First-principles data

compound & space group & system & theory & remark & result \\
\hline
zinc-blende GaBi & F-43m & - & PBE & doubtful & electronic DOS in a window of about ±0.2 eV centered on the Fermi energy 0.106 states/eV per atom \\
AgCu5Sn2 & Pm & +2.4% uniaxial strain along [001] & PBE & - & electronic DOS in a window of about ±0.2 eV centered on the Fermi energy 0.248 states/eV per atom; E_strain 1.954 meV/atom; axial stress under uniaxial loading (tensile positive) 1.696 GPa \\